First-principles data

crystal  symmetry  system  method  remark  result
amorphous InGaZnO4 of low density (5.53 g/cm³)  -  O atom (bonded to 1 In and 2 Ga; 2.76 Å from the defect) at an O vacancy (charge 0; the missing O was bonded to 2 In, 1 Ga and 1 Zn; nearest metals Ga at 1.4 Å, Zn at 1.6 Å, In at 2.5 Å, In at 2.9 Å and Ga at 3.1 Å)  LAK on r²SCAN geometries  such values missed their lab check; a learned potential made the glass  ¹⁷O NMR quadrupolar coupling parameter C_Q 5.22 MHz
TaBr3/TaSi2(10-12) (Si-terminated)  -  -  RPBE//rev-vdW-DF2  the same calculation in rev-vdW-DF2 missed its lab check on binding energies; the surface itself rearranges  ΔG_ads (harmonic approximation, 200 °C, 10 Pa) -1.63 eV; ΔG_ads (harmonic approximation, 300 °C, 10 Pa) -1.33 eV; ΔG_ads (harmonic approximation, 400 °C, 10 Pa) -1.03 eV
isolated neutral Be–Se atom pair  -  classical trajectories on the repulsive branch of the lowest potential curve found, at the stated c.m. energy  scalar-relativistic Hartree-Fock  not checked against measurements  cross section for momentum transfer at an energy of 100 eV 2.08 Å²; cross section for momentum transfer at an energy of 300 eV 1.06 Å²; cross section for momentum transfer at an energy of 1000 eV 0.459 Å²; cross section for momentum transfer at an energy of 3000 eV 0.175 Å²
C_O in an amorphous-Al2O3 stack between Mo(110) electrodes carrying 6.2×10¹⁴ additional O per cm²  -  in a-Al2O3, 8.9 Å from the outermost atomic plane of the electrode at interface 1, coordinated by 3 Al, 8.9×10¹³ cm⁻²  HSE06  one site in one model  defect charge state q at the Fermi level of the electrode -1 e; Bader electrons gained by the electrode from the defect -0.46; d_min of the C atom (bond to Al) 1.84 angstrom; Bader charge of the C atom -2.28 e
Na atom inserted into amorphous Ta2N  -  initially placed in the largest voids and relaxed, averaged over sites  r2SCAN  not checked against measurements; a learned potential made the glass; the glass settled further at some sites  dissolution energy relative to bulk Na 1.42 eV
amorphous 4:1:1 indium-gallium-zinc oxide  -  Zn atom (bonded to 4 O; 3.74 Å from the defect) at an O vacancy (charge +2; the missing O was bonded to 1 In, 1 Ga and 2 Zn; nearest metals In at 2.3 Å, Zn at 2.4 Å, Zn at 2.5 Å, Ga at 3.1 Å and Zn at 3.2 Å)  HSE06 on r²SCAN geometries  such values missed their lab check; a learned potential made the glass; includes a lasting rearrangement of the glass  ⁶⁷Zn quadrupole coupling constant (C_Q) 29.6 MHz
Ta in place of one Si atom 3.0 Å below the Si-terminated NiSi2(111) surface  -  -  r²SCAN+rVV10 on rescaled rev-vdW-DF2 geometries  the same calculation in rev-vdW-DF2 missed its lab check on pure metals  ΔE_sub (Ta from Ta(s), Si to Si(s)) 0.76 eV; seg. energy (ref. like site at depth 4.6 Å, negative favors this site) -0.25 eV
protolytic elimination of HF from HfF4 + HI to form HfF3I in the gas phase  -  -  ωB97X-D3(BJ)  -  ΔrS(298 K, 1 bar) 7.4 J/(mol K); zero-point energy correction to the reaction enthalpy 6.9 kJ/mol
InEt3 adsorbed on α-cristobalite SiO2(101) with 4.9 single silanols per nm²  -  associative (non-dissociative) adsorption at 0.61 nm⁻²  ωB97M-V//r²SCAN+rVV10  the same calculation in r2SCAN+rVV10 missed its lab check  adsorption energy, defined as E(adsorbate/surface) − E(surface) − E(free adsorbate) -1.04 eV
Al vacancy on Al-terminated D513 Cu2Al3(0001)  -  topmost atoms moved to the most favorable positions found, as-cut periodicity retained  r²SCAN + transition-state theory with r²SCAN vibrations  this method missed its lab check on pure metals' adatoms; this form of the face wouldn't be stable in equilibrium  log10 D_defect (cm²/s) at 300 °C -8.6; common logarithm of the surface mass-transport product δD (cm³/s) in stoichiometric material at 100 °C -34.6; common logarithm of the surface mass-transport product δD (cm³/s) in stoichiometric material at 300 °C -25.5; common logarithm of the surface mass-transport product δD (cm³/s) in stoichiometric material at 400 °C -22.9
bare anatase TiO2(101)  -  O atom (in ClMoO2; bonded to Mo, and to Ti of the surface) of the adsorbed product of the step MoO2Cl2 → MoO2Cl* + Cl*, coverage 0.86 per nm²  r²SCAN ΔSCF on r²SCAN+rVV10 geometries  not checked against measurements; the product may have lower forms  chemical shift ΔEb of the oxygen 1s binding energy relative to oxygen bonded to molybdenum in MoO2Cl2 vapour -1.89 eV; O 1s XPS shift due to initial-state effects, relative to Mo-bound O in MoO2Cl2 vapor -0.38 eV; final-state component ΔE_final of the O 1s shift from O bonded to Mo in MoO2Cl2 gas -1.51 eV
Si(111), with one H on each top Si atom, after replacing 5.2 H per nm² by Cl  -  reaction H(surface) + HCl(g) → Cl(surface) + H2(g), 1.15 nm² cell  r²SCAN+rVV10  this method missed its lab check on metals  mean ΔE_rxn from zero up to this coverage -0.84 eV; mean differential reaction energy over the coverage step from 2.6 per nm² to this coverage -0.81 eV
wurtzite Zn0.67Mg0.33O doped with Ti (2.08% of cation sites), charge-compensated by cation vacancies (2.08% of cation sites)  -  zero pressure, single Zn30Mg16TiO48 SQS realization, uniform (no nucleation or domain walls) switching through the layered hexagonal structure  r2SCAN  not checked against measurements  energy barrier for polarization reversal 38.8 meV per formula unit; reaction energy of polarization switching, E_final − E_initial, without dopant rearrangement 5.4 meV per formula unit; spontaneous polarization Ps (half the switched charge along c) 79.5 μC/cm²
GaAs  -  (Si_Ga–V_As) defect complex, M_tot = 1 μ_B at q = +1, M_tot = 0 μ_B at q = 0  DD-r²SCAN  one charge is never the lowest (negative U); such barriers missed their lab check, and real ones can be far lower  Marcus barrier height for electron trapping at the defect with charge +1 0.43 eV; hole capture barrier from Marcus theory (initial charge state 0) 0.00 eV
gas-phase reaction HfCp2Cl2 + cyclo[NHSiH2NHSiH2] → Hf(NHSiH2NHSiH2Cl)Cp2Cl  -  second reactant: a molecular model of a silazane ring of two Si; surface modeled: silicon nitride  ωB97M-V//ωB97X-D3(BJ)  not checked against measurements; a structure keeps a stray imaginary mode  H(products) − H(reactants) at 298 K -64.2 kJ/mol; reaction Gibbs free energy (T = 100 °C, p = 1 bar) 2.1 kJ/mol; reaction Gibbs free energy (T = 200 °C, p = 1 bar) 21.0 kJ/mol; reaction Gibbs free energy (T = 300 °C, p = 1 bar) 39.9 kJ/mol; reaction Gibbs free energy (T = 400 °C, p = 1 bar) 58.7 kJ/mol
4H-SiC  -  (V_Si–V_Si) defect complex, both defects at cubic (k) sites of the Si sublattice, net magnetic moment 2 μB when the charge is 0 and 3 μB when it is -1  DD-r²SCAN  the same atoms are lower as another defect; the spin is unsure; may be a broken-symmetry spin state; such values missed their lab check  reorganisation energy λ for q = 0, starting at the q = -1 equilibrium geometry 0.45 eV; HR factor, q = 0, starting at the q = -1 geometry 6.8; effective phonon energy at charge 0, 0/-1 configuration coordinate 59 meV; reorganisation energy λ for q = -1, starting at the q = 0 equilibrium geometry 0.40 eV; HR factor, q = -1, starting at the q = 0 geometry 6.0; effective phonon energy at charge -1, 0/-1 configuration coordinate 59 meV
amorphous 1:1:2 indium-gallium-zinc oxide  -  O atom (bonded to 1 Ga and 2 Zn; 3.76 Å from the defect) at interstitial H (charge -1; as a hydroxyl; nearest metals Zn at 2.4 Å, Ga at 2.6 Å, Ga at 2.7 Å, Zn at 3.0 Å and Ga at 3.0 Å)  LAK on r²SCAN geometries  such values missed their lab check; a learned potential made the glass; metals trap two of the electrons, and in HSE06 such forms are almost never as stable as charge +1  ¹⁷O NMR quadrupolar coupling parameter C_Q 4.29 MHz
polar orthorhombic (Pca21) ZrO2 with Ba on 3.12% of the cation sites and compensating vacancies on 1.56% of the O sites  -  (111) film, -2% biaxial strain, one Zr31BaO63 SQS, lowest-barrier unconstrained switching path found, 32 f.u.  r²SCAN+rVV10  not checked against measurements  energy barrier for polarization reversal 26.2 meV per formula unit
the gas-phase dissociative ionization e⁻ + NbI → Nb⁺ + I + 2 e⁻  -  -  PBE0-D3(BJ)//ωB97X-D3(BJ)  not checked against measurements; includes a large, rough spin-orbit shift; an atom's spin-orbit lowering may be too small  thermochemical reaction threshold ΔE(0 K) 10.05 eV
gas-phase ion-pair formation e⁻ + AcOnBu → CH3CH2CH2CH2OCO⁺ + CH3⁻ + e⁻  -  parent molecule: butyl acetate  r²SCAN-D4//ωB97X-D3(BJ)  not checked against measurements  thermochemical reaction threshold ΔE(0 K) 10.72 eV
Pd adatom defect in free-standing monolayer WSe2 (2H phase)  -  -  r²SCAN+rVV10  -  ground-state charge for electron chemical potential at midgap 0.00 e
an isolated pair of neutral Ar and Cr atoms  -  lowest electronic state found  scalar-relativistic r²SCAN  -  energy separation of the two lowest-lying electronic configurations found at an internuclear distance of 0.35 Å 0.62 eV; energy separation of the two lowest-lying electronic configurations found at an internuclear distance of 0.4 Å 0.93 eV; energy separation of the two lowest-lying electronic configurations found at an internuclear distance of 0.7 Å 0.50 eV; energy separation of the two lowest-lying electronic configurations found at an internuclear distance of 0.9 Å 0.28 eV; energy separation of the two lowest-lying electronic configurations found at an internuclear distance of 1 Å 0.73 eV; energy separation of the two lowest-lying electronic configurations found at an internuclear distance of 1.5 Å 0.77 eV
amorphous 1:2:1 indium-gallium-zinc oxide  -  O atom (bonded to 2 In, 1 Ga and 1 Zn at 1.99 to 2.20 Å), defect-free quenched configuration #1  HSE06 on r²SCAN geometries  such values missed their lab check; a learned potential made the glass  ¹⁷O NMR quadrupolar coupling parameter C_Q -2.72 MHz
amorphous 4:2:3 indium-gallium-zinc oxide  -  O atom (bonded to 2 In, 1 Ga and 1 Zn; 3.55 Å from the defect) at an O vacancy holding one H (charge -1; as H on metal; the missing O was bonded to 2 In and 2 Ga; nearest metals In at 1.5 Å, Zn at 1.7 Å, In at 2.3 Å, Ga at 2.8 Å and Ga at 3.7 Å)  HSE06 on r²SCAN geometries  such values missed their lab check; a learned potential made the glass; metals trap two of the electrons, and in HSE06 such forms are almost never as stable as charge +1  ¹⁷O NMR quadrupolar coupling parameter C_Q 2.17 MHz
w-CoO(0001) with a bridging OH density of 5.7 × 10¹⁴ cm⁻² (Co native oxide model)  -  reaction O-H* + MoOF4 → O-MoF4(OH)*, surface cell area 1.40 nm², p = 10 Pa  transition-state theory on rev-vdW-DF2//r²SCAN+rVV10  this method missed its lab check on sticking probabilities; a higher saddle may lie on the way; includes a rearrangement of the surface; other bonds change too; this method nearly closes the oxide's gap; with estimated vibrations  base-10 logarithm of the unimolecular rate constant from the adsorbed state in s⁻¹ at 250 °C 2.5
amorphous 1:3:2 indium-gallium-zinc oxide  -  Ga atom (bonded to 4 O; to 5 O without the defect; 2.03 Å from the defect) at an O vacancy (charge +2; the missing O was bonded to 1 In, 1 Ga and 1 Zn; nearest metals Zn at 1.7 Å, Ga at 2.0 Å, In at 2.3 Å, Ga at 2.6 Å and Ga at 2.8 Å)  LAK on r²SCAN geometries  such values missed their lab check; a learned potential made the glass  ⁷¹Ga quadrupolar coupling constant C_Q 20.8 MHz
C2H6/hydroxylated bixbyite Y2O3(111), bridging OH density 3.1 nm⁻²  -  associative (non-dissociative) adsorption at 0.52 nm⁻²  ωB97M-V//r²SCAN+rVV10  not checked against measurements  adsorption energy, defined as E(adsorbate/surface) − E(surface) − E(free adsorbate) -0.42 eV
Pt2Al3 in amorphous form  -  melt-and-quench method  PBEsol  a learned potential made the glass  typical distance from each Pt atom to its closest Pt neighbor 2.86 angstrom; representative nearest-Al distance for Pt atoms 2.48 angstrom; typical distance from each Al atom to its closest Al neighbor 2.73 angstrom
HfRuSi  P-62m  r2SCAN structure  r²SCAN + Boltzmann transport with a constant mean free path  not checked against measurements  orbital contribution to the transverse MR ratio (3-axis avg., B·λ = 100 T·nm) 1.8 %; orbital contribution to the transverse MR ratio (3-axis avg., B·λ = 1000 T·nm) 59 %; longitudinal orbital magnetoresistance Δρ/ρ at Bℓ = 100 T nm, averaged over three axes 0.71 %; longitudinal orbital magnetoresistance Δρ/ρ at Bℓ = 1000 T nm, averaged over three axes 13 %
Al(N(CH3)2)(hfac) adsorbed on Al-terminated θ-CuAl2(001)  -  hfac: hexafluoroacetylacetonate  rev-vdW-DF2  -  shortest Al-Al bond length at the adsorbate/surface interface 2.56 angstrom; shortest N-Al distance (adsorbate N, surface Al) 2.04 angstrom; shortest O-Al distance (adsorbate O, surface Al) 1.92 angstrom; shortest C-Al distance (adsorbate C, surface Al) 2.17 angstrom; Al–N bond distance in the adsorbate 1.93 angstrom; C–N bond distance in the adsorbate 1.49 angstrom
gaseous titanium tetraiodide (TiI4)  -  I atom (bonded to Ti; one of 4 alike), in the isolated-molecule limit  r²SCAN+rVV10  -  bond distance R(I–Ti) 2.54 angstrom
polar orthorhombic (Pca21) ZrO2 with Al on 6.25% of the cation sites and compensating vacancies on 1.56% of the O sites  -  (111) epitaxial film, biaxial strain of -1%, alloy modelled by one Zr30Al2O63 SQS, spatially uniform switching by oxygen transit through the metal planes, via Pbcm  LDA  the same calculation in r2SCAN+rVV10 missed its lab check; the polar phase is strongly distorted; real films switch at far lower fields  intrinsic coercive field from the maximum slope of the switching path, forward 16.1 MV/cm; ideal coercive field from the steepest point of the switching energy profile, backward 13.7 MV/cm